First-principles data

At the r2SCAN meta-GGA level, La3Ir2 intermetallic (space group R-3, No. 148) shows a formation energy of -0.8 eV/atom.
At the r2SCAN meta-GGA level, niobium tungsten oxide (Nb3WO8) (space group Cmmm, No. 65) shows a formation energy of -2.6 eV/atom.
At the DFT (PBE) level, tantalum tungsten oxide (TaWO4) (space group Cmmm, No. 65) shows a formation energy of -2.2 eV/atom.
At the rev-vdW-DF2 level, ReMoO6 (space group Amm2) shows a formation energy of -1.8 eV/atom.